Simulation summary

Pd14BiPbAs4 (Cmmm) was studied in DFT (PBEsol), where its cell volume per atom equals 16.5 Å³/atom.